Formula, Symmetry, Method, Bulk modulus B_0 [GPa]
HfCu, P21/m, DFT (PBE), 128